Simulation summary

- N2H4(ads) → NH2NH(ads) + H(ads) on Ir(111) at a Cl precoverage of 7.8 nm⁻², cell cross-section 1.03 nm^2: harmonic transition-state theory on rev-vdW-DF2 (remark: this method missed its lab check on clean surfaces' barriers; the layer rearranges into a higher form than its reference, and a lower one may exist; the barrier may be too high, as the path starts above the reactants' lowest state; the search may have missed a lower arrangement of the layer) log10 of the forward rate constant in s⁻¹ (200 °C) -2.5, log10 of the forward rate constant in s⁻¹ (300 °C) 0.3, log10 of the forward rate constant in s⁻¹ (400 °C) 2.3
- gas-phase reaction VOCl3 + (CH3)2NNH2 → VO(CH3N(CH3)NH)Cl2 + HCl: PW6B95-D3(BJ)//ωB97X-D3(BJ) (remark: the same calculation in ωB97M-V missed its lab check on transition metals' reaction enthalpies) reaction enthalpy at 298 K -34.6 kJ/mol
- La-doped polar orthorhombic HfO2 (Pca2₁) with La on 6.25% of cation sites and charge-compensating vacancies on 1.56% of O sites, (001) film, -2% biaxial strain, Hf30La2O63 SQS cell, homogeneous polarization switching with polar and spacer layers interchanged: HSE06 on r²SCAN+rVV10 geometries (remark: not checked against measurements) switching barrier 71.7 meV per formula unit
- HfSiO4 (space group I41/amd), vanadium (V, which isn't a vacancy) on Hf's site, with the pure elements as reservoirs: r²SCAN with HSE06 band edges (remark: not checked against measurements) formation energy with Fermi level in mid gap 4.93 eV, most stable charge with Fermi level in mid gap -1 e
- cubic SiC (space group F-43m), Na interstitial at the C-core Lomer dislocation, Burgers vector 1/2⟨110⟩, line along ⟨110⟩, glide plane (001), core structure: 5/7 ring, one defect per 12.3 Å of line: r²SCAN (remark: the crystal between the cell's cores is strongly sheared) distance from Na to its nearest atom (in the bulk, charge +1) 1.99 Å, Löwdin charge of Na (in the bulk, charge +1) 0.80 e
- Si, nearest-neighbor Na_i–Pt_Si pair, charge 0, spin 1/2, about C1 symmetry, nucleus: Si with 3 Si at 2.28 to 2.50 Å, 1 Pt at 2.37 Å and 1 Na at 2.56 Å, 2.37 Å from the atom with the most spin: DD-PBE0 on HSE06 geometries (remark: the ground state is unsure) net spin on the atom (in its Voronoi cell) 0.052 electrons
- WF6 on clean TaC(100), adsorbed as the whole molecule, 0.78 per square nanometre: rev-vdW-DF2 (remark: the same calculation in r2SCAN+rVV10 missed its lab check) adsorption energy (negative if bound) -3.01 eV
- adsorbate-free rutile-type GeO2(110), ordered monolayer of the carboxylic acid C7H6O2 (R-COOH → RCOO* + H*, R = phenyl, H* on a surface anion), packing density 2.8 molecules/nm², 1 per supercell: rev-vdW-DF2 (remark: sensitive to the slab's thickness) mean number of bonds to the surface 2 per molecule, mean bond length from the molecule's O to the surface's Ge 2.01 Å
- bixbyite In2O3 (space group Ia-3), Se on O's site, net spin 1 μB at charge +1 and 0 μB at charge 0: DD-r²SCAN (remark: one charge is never the lowest (negative U); the host also self-traps holes; such barriers missed their lab check, and real ones can be far lower) Marcus capture barrier (hole capture at charge 0) 0.09 eV
- amorphous In-Zn oxide (In:Zn = 1:5), O atom (bonded to 1 In and 2 Zn; 3.74 Å from the defect) at interstitial H (charge +1; as a hydroxyl; nearest metals Zn at 2.4 Å, Zn at 2.5 Å, Zn at 2.5 Å, Zn at 2.6 Å and In at 2.7 Å): r²SCAN (remark: such values missed their lab check; a learned potential made the glass) quadrupole coupling C_Q of ¹⁷O 5.16 MHz, field-gradient asymmetry η 0.68
- a shorted capacitor of tetragonal (P4mm) PbZr0.5Ti0.5O3 (001) between TiN(001) electrodes, 16 cation planes thick, ending in (Zr,Ti)O2 below and PbO above, ordered alloy, rock-salt TiN strained to fit the film, abrupt single-domain model: TASK on r²SCAN+rVV10 geometries (remark: not checked against measurements; the electrode is strained by up to 5.5%; sensitive to spin; carriers spilled into the film in r2SCAN+rVV10, so barriers and fields reflect a pinned band edge, not the interface; electrons in the film probably pin an interface's barrier) difference between the polarities in the two interfaces' mean electron barrier (polarized up minus down) 0.59 eV
- a-In–Ga–Zn–O with cation ratio In:Ga:Zn = 3:1:1, In atom (neighbours O at 2.06, 2.10, 2.14, 2.24 and 2.27 Å; nearest metal Zn at 3.22 Å; 2.65 Å from the defect) at interstitial H (charge +1; as a hydroxyl; nearest metals In at 2.5 Å, Ga at 2.6 Å, In at 2.7 Å, In at 2.7 Å and In at 2.7 Å): HSE06 ΔSCF on r²SCAN geometries (remark: not checked against measurements; a learned potential made the glass; without the cell's charged background, about 0.2 eV higher per unit of positive charge) core-level In 3d binding-energy shift (relative to its element's mean in the defect-free film) 0.47 eV
- hexagonal Ru (space group P63/mmc), decohesion at a (0001) layer of hafnium atoms substituting for ruthenium, Γ_Hf = 3.95 nm⁻² (1 per 4 primitive 2D cells), cell charge q = 0, cleaved between atomic planes spaced by 2.13 Å: r²SCAN rigid separation energy (at a rigid opening of 0.25 Å) 0.420 J/m², rigid separation energy (at a rigid opening of 0.45 Å) 1.079 J/m², rigid separation energy (at a rigid opening of 0.57 Å) 1.512 J/m², rigid separation energy (at a rigid opening of 0.65 Å) 1.802 J/m², rigid separation energy (at a rigid opening of 0.9 Å) 2.664 J/m², rigid separation energy (at a rigid opening of 1.4 Å) 4.003 J/m²
- In-Zn-O in the amorphous phase (In:Zn at. ratio 5:1), O atom (neighbours Zn at 1.96 Å (which has 4 O), In at 2.11 Å (5 O), In at 2.19 Å (6 O), In at 2.22 Å (6 O)), quenched, defect-free, sample ID 3, 1 eV broadening applied, energy calibrant: measured ZnO peak: r²SCAN with a full core hole (remark: such values missed their lab check; a learned potential made the glass) onset of the O K-edge absorption (where the cross-section reaches 0.25 Mb) 532.02 eV, centroid of the O K-edge absorption (over 528 to 548 eV) 538.29 eV, peak energy of the O K-edge absorption (1st of 3 peaks) 534.3 eV, peak energy of the O K-edge absorption (2nd of 3 peaks) 536.7 eV, peak energy of the O K-edge absorption (3rd of 3 peaks) 538.6 eV
- F-43m ZnTe containing 2.8×10²⁰ cm⁻³ of P_Te defects (1.56% of Te sites), ordered neutral dopants, r2SCAN+rVV10 lattice parameters of the pristine host, spin-orbit coupling neglected: r²SCAN (remark: not checked against measurements) shift of the valence band edge on doping (aligned at the host's cores) 0.028 eV, spectral weight kept by the valence band edge 98 %, share of the valence band edge on P 1.9 %, shift of the conduction band edge on doping (aligned at the host's cores) 0.006 eV, spectral weight kept by the conduction band edge 99 %, share of the conduction band edge on P 0.9 %
- gaseous Ta(SiH3)(CO)4: ωB97M-V//ωB97X-D3(BJ) energy of the triplet relative to the singlet 28.2 kJ/mol